Simulation summary

## a shorted capacitor of wurtzite AlN (0001) between Nb(111) electrodes, 8 cation planes thick, bcc Nb strained to fit the film, abrupt single-domain model, planes counted from the interface that the polarization points away from
r2SCAN+rVV10 results
remark: not checked against measurements; an electrode reconstructed
Bader charge averaged over the cations in cation plane 1: 2.38 e
Bader charge averaged over the cations in cation plane 2: 2.40 e
Bader charge averaged over the cations in cation plane 3: 2.40 e
Bader charge averaged over the cations in cation plane 4: 2.40 e
Bader charge averaged over the cations in cation plane 5: 2.40 e
Bader charge averaged over the cations in cation plane 6: 2.40 e

## a shorted capacitor of polar (Pca21) Hf0.5Zr0.5O2 (001) between RuAl(110) electrodes, 8 cation planes thick, ordered alloy, CsCl-type RuAl strained to fit the film, abrupt single-domain model, polarization counted from cubic fluorite, with 1/2 O removed and 1/2 N added for each outermost cation at its top interface, polarized away from the top interface, planes counted from the interface that the polarization points away from
r2SCAN+rVV10 results
remark: not checked against measurements
Bader charge averaged over the cations in cation plane 1: 2.48 e
Bader charge averaged over the cations in cation plane 2: 2.67 e
Bader charge averaged over the cations in cation plane 3: 2.67 e
Bader charge averaged over the cations in cation plane 4: 2.67 e
Bader charge averaged over the cations in cation plane 5: 2.67 e
Bader charge averaged over the cations in cation plane 6: 2.67 e

## ferroelectric Pca2_1 Hf$_{0.5}$Zr$_{0.5}$O$_{2}$(111) film sandwiched between Ru(0001) electrodes under short-circuit conditions, 6 cation planes thick, ordered alloy, hcp Ru strained to fit the film, abrupt single-domain model, polarization counted from cubic fluorite, polarized from bottom to top, with one added O atom just under cation plane 6 from the bottom (by its place in the cubic fluorite), one per 45 Å², neutral cell, planes counted from the interface that the polarization points away from
r2SCAN+rVV10 results
remark: not checked against measurements; the added atom left the layer that it was put in
Bader charge averaged over the cations in cation plane 1: 2.57 e
Bader charge averaged over the cations in cation plane 2: 2.67 e
Bader charge averaged over the cations in cation plane 3: 2.67 e
Bader charge averaged over the cations in cation plane 4: 2.67 e
Bader charge averaged over the cations in cation plane 5: 2.67 e
Bader charge averaged over the cations in cation plane 6: 2.57 e

## (001)-oriented ferroelectric PbTiO$_{3}$ film (P4mm) sandwiched between short-circuited nickel-terminated NiAl(001) electrodes, 16 cation planes thick, ending in TiO2 below and PbO above, CsCl-type NiAl strained to fit the film, abrupt single-domain model, polarized away from the top interface, planes counted from the interface that the polarization points away from
r2SCAN+rVV10 results
remark: not checked against measurements
Bader charge averaged over the cations in cation plane 1: 1.34 e
Bader charge averaged over the cations in cation plane 2: 2.31 e
Bader charge averaged over the cations in cation plane 3: 1.43 e
Bader charge averaged over the cations in cation plane 4: 2.31 e
Bader charge averaged over the cations in cation plane 5: 1.44 e
Bader charge averaged over the cations in cation plane 6: 2.31 e

## orthorhombic (Pca2_1) Hf$_{0.5}$Zr$_{0.5}$O$_{2}$(001) ferroelectric capacitor with Ti-terminated TiN(111) electrodes at zero bias, 8 cation planes thick, ordered alloy, rock-salt TiN strained to fit the film, abrupt single-domain model, polarization counted from cubic fluorite, with La in place of all the outermost cations and 1/2 O removed for each outermost cation at its top interface, polarized away from the top interface, planes counted from the interface that the polarization points away from
r2SCAN+rVV10 results
remark: not checked against measurements; the film became distorted at an interface
Bader charge averaged over the cations in cation plane 1: 1.92 e
Bader charge averaged over the cations in cation plane 2: 2.64 e
Bader charge averaged over the cations in cation plane 3: 2.67 e
Bader charge averaged over the cations in cation plane 4: 2.67 e
Bader charge averaged over the cations in cation plane 5: 2.67 e
Bader charge averaged over the cations in cation plane 6: 2.64 e

## Pt(111)/w-Al$_{0.67}$Sc$_{0.33}$N(0001)/Pt(111) capacitor in short circuit, 8 cation planes thick, ordered alloy with zigzag chains of the rarer cation, fcc Pt strained to fit the film, abrupt single-domain model, with Ru in place of the metal of the electrode's first plane at its top interface, polarized toward the top interface, planes counted from the interface that the polarization points away from
r2SCAN+rVV10 results
remark: not checked against measurements
Bader charge averaged over the cations in cation plane 1: 2.23 e
Bader charge averaged over the cations in cation plane 2: 2.23 e
Bader charge averaged over the cations in cation plane 3: 2.23 e
Bader charge averaged over the cations in cation plane 4: 2.23 e
Bader charge averaged over the cations in cation plane 5: 2.23 e
Bader charge averaged over the cations in cation plane 6: 2.23 e

## ferroelectric Pca2_1 HfO$_{2}$(111) film sandwiched between Ru(0001) electrodes under short-circuit conditions, 6 cation planes thick, hcp Ru strained to fit the film, abrupt single-domain model, polarization counted from cubic fluorite, polarized from bottom to top, with one O vacancy just under cation plane 2 from the bottom (by its place in the cubic fluorite), on a site that is fourfold in the bulk, one per 45 Å², neutral cell, planes counted from the interface that the polarization points away from
r2SCAN+rVV10 results
remark: not checked against measurements
Bader charge averaged over the cations in cation plane 1: 2.50 e
Bader charge averaged over the cations in cation plane 2: 2.62 e
Bader charge averaged over the cations in cation plane 3: 2.65 e
Bader charge averaged over the cations in cation plane 4: 2.66 e
Bader charge averaged over the cations in cation plane 5: 2.66 e
Bader charge averaged over the cations in cation plane 6: 2.49 e

## Mo(110)/w-Al$_{0.67}$Sc$_{0.33}$N(0001)/Mo(110) capacitor in short circuit, 8 cation planes thick, ordered alloy with zigzag chains of the rarer cation, bcc Mo strained to fit the film, abrupt single-domain model, polarized from bottom to top, with one N moved from the film's outermost layer into the electrode at the bottom interface, one per 83 Å², neutral cell, planes counted from the interface that the polarization points away from
r2SCAN+rVV10 results
remark: not checked against measurements
Bader charge averaged over the cations in cation plane 1: 2.07 e
Bader charge averaged over the cations in cation plane 2: 2.23 e
Bader charge averaged over the cations in cation plane 3: 2.23 e
Bader charge averaged over the cations in cation plane 4: 2.22 e
Bader charge averaged over the cations in cation plane 5: 2.23 e
Bader charge averaged over the cations in cation plane 6: 2.23 e

## ferroelectric Pca2_1 Hf$_{0.5}$Zr$_{0.5}$O$_{2}$(001) film sandwiched between W(110) electrodes under short-circuit conditions, 8 cation planes thick, ordered alloy, bcc W strained to fit the film, abrupt single-domain model, polarization counted from cubic fluorite, polarized from bottom to top, with one added O atom between cation planes 4 and 5 from the bottom, one per 79 Å², neutral cell, planes counted from the interface that the polarization points away from
r2SCAN+rVV10 results
remark: not checked against measurements
Bader charge averaged over the cations in cation plane 1: 2.45 e
Bader charge averaged over the cations in cation plane 2: 2.67 e
Bader charge averaged over the cations in cation plane 3: 2.67 e
Bader charge averaged over the cations in cation plane 4: 2.67 e
Bader charge averaged over the cations in cation plane 5: 2.67 e
Bader charge averaged over the cations in cation plane 6: 2.67 e

## wurtzite-phase AlN (0001) layer between two grounded O-terminated IrO$_{2}$ (101) contacts, 8 cation planes thick, rutile IrO2 strained to fit the film, single domain, polarized from bottom to top, with one N vacancy in the outermost layer at the bottom interface, one per 50 Å², neutral cell, planes counted from the interface that the polarization points away from
r2SCAN+rVV10 results
remark: not checked against measurements; an electrode reconstructed
Bader charge averaged over the cations in cation plane 1: 2.42 e
Bader charge averaged over the cations in cation plane 2: 2.40 e
Bader charge averaged over the cations in cation plane 3: 2.40 e
Bader charge averaged over the cations in cation plane 4: 2.40 e
Bader charge averaged over the cations in cation plane 5: 2.40 e
Bader charge averaged over the cations in cation plane 6: 2.40 e

## Al(111)/w-Al$_{0.67}$Sc$_{0.33}$N(0001)/Al(111) capacitor in short circuit, 8 cation planes thick, ordered alloy with zigzag chains of the rarer cation, fcc Al strained to fit the film, abrupt single-domain model, polarized from bottom to top, with one N vacancy in the layer of cation plane 5 from the bottom, one per 55 Å², neutral cell, planes counted from the interface that the polarization points away from
r2SCAN+rVV10 results
remark: not checked against measurements; an electrode reconstructed
Bader charge averaged over the cations in cation plane 1: 2.22 e
Bader charge averaged over the cations in cation plane 2: 2.23 e
Bader charge averaged over the cations in cation plane 3: 2.23 e
Bader charge averaged over the cations in cation plane 4: 2.13 e
Bader charge averaged over the cations in cation plane 5: 2.06 e
Bader charge averaged over the cations in cation plane 6: 2.22 e

## ferroelectric orthorhombic (Pca2_1) Hf$_{0.5}$Zr$_{0.5}$O$_{2}$(111) sandwiched between short-circuited Ir(111) electrodes, 6 cation planes thick, ordered alloy, fcc Ir strained to fit the film, abrupt single-domain model, polarization counted from cubic fluorite, polarized from bottom to top, with one O vacancy just above cation plane 5 from the bottom (by its place in the cubic fluorite), on a site that is fourfold in the bulk, one per 45 Å², neutral cell, planes counted from the interface that the polarization points away from
r2SCAN+rVV10 results
remark: not checked against measurements
Bader charge averaged over the cations in cation plane 1: 2.60 e
Bader charge averaged over the cations in cation plane 2: 2.67 e
Bader charge averaged over the cations in cation plane 3: 2.67 e
Bader charge averaged over the cations in cation plane 4: 2.67 e
Bader charge averaged over the cations in cation plane 5: 2.64 e
Bader charge averaged over the cations in cation plane 6: 2.45 e

## tetragonal (P4mm) PbTiO$_{3}$(001) sandwiched between RuO$_{2}$-terminated SrRuO$_{3}$(001) electrodes under short-circuit conditions, 17 cation planes thick, ending in PbO, cubic perovskite SrRuO3 strained to fit the film, abrupt single-domain model, with La in place of all the outermost cations at its top interface, polarized away from the top interface, planes counted from the interface that the polarization points away from
r2SCAN+rVV10 results
remark: not checked against measurements
Bader charge averaged over the cations in cation plane 1: 2.16 e
Bader charge averaged over the cations in cation plane 2: 2.31 e
Bader charge averaged over the cations in cation plane 3: 1.43 e
Bader charge averaged over the cations in cation plane 4: 2.30 e
Bader charge averaged over the cations in cation plane 5: 1.43 e
Bader charge averaged over the cations in cation plane 6: 2.30 e

## a shorted capacitor of polar (Pca21) ZrO2 (001) between RuAl(110) electrodes, 8 cation planes thick, CsCl-type RuAl strained to fit the film, abrupt single-domain model, polarization counted from cubic fluorite, polarized from bottom to top, with one O moved from the film's outermost layer into the electrode at the top interface, one per 80 Å², neutral cell, planes counted from the interface that the polarization points away from
r2SCAN+rVV10 results
remark: not checked against measurements
Bader charge averaged over the cations in cation plane 1: 2.50 e
Bader charge averaged over the cations in cation plane 2: 2.68 e
Bader charge averaged over the cations in cation plane 3: 2.68 e
Bader charge averaged over the cations in cation plane 4: 2.68 e
Bader charge averaged over the cations in cation plane 5: 2.68 e
Bader charge averaged over the cations in cation plane 6: 2.68 e